Computed values

At the DFT (r2SCAN) level, the Zr-Ag-Zn compound Zr2Ag4Zn3 (#69) shows a mean atomic volume of 16.9 Å3/atom. At the DFT-PBEsol level, Ti replacing Hf (6-fold site) in Hf-Ir compound Hf2Ir (#227) (sublattice concentration 1/16) shows a substitutional energy of -0.12 eV. At the DFT-PBEsol level, the Sr-Ir-Ni compound Sr2IrNi (#160) shows a DOS within ~0.4 eV of EF of 1.180 states/eV per atom. At the DFT-PBEsol level, Y replacing Ca in CaO4S (#181) (sublattice concentration 1/6) shows a substitutional energy of 2.25 eV. At the WC level, the Mn-Fe compound MnFe (#164) (remark: doubtful: it includes the strain energy of another functional's geometry) shows a formation energy of 0.09 eV/atom. According to DFT-PBEsol, Cd4S2SeTe (#82) has a formation energy of -0.53 eV/atom. According to DFT (r2SCAN), a neutral missing Ni atom (6-fold site) in Sc-Ni-Al compound ScNiAl (#157) (27-atom supercell, referenced to the pure elements) has an energy of formation of 1.17 eV. According to DFT (LDA), Au substituting for Si in chalcopyrite MgSiAs2 (I-42d) (1 in 8) (remark: doubtful: it includes the strain energy of another functional's geometry) has a substitutional energy of 2.23 eV.